Simulation summary

Within r2SCAN + transition-state theory with r2SCAN vibrations, Pd2Si (space group P-62m) (stoichiometric crystal) (remark: this method missed its lab check on diffusion in compounds; the vibrations may not be converged with the k-points; the crystal distorts easily, so it may depend on the cell; may be far off, as the crystal is nearly unstable; a lower path may exist) is found to have a log10 of the mass-transport (not tracer) diffusion coefficient of Pd in cm²/s at 100 °C in the basal plane of -18.2, a log10 of the mass-transport (not tracer) diffusion coefficient of Pd in cm²/s at 300 °C in the basal plane of -14.0, a log10 of the mass-transport (not tracer) diffusion coefficient of Pd in cm²/s at 400 °C in the basal plane of -12.7 and an in-plane (basal) D0 for net mass transport of Pd, non-tracer of 3e-06 cm²/s.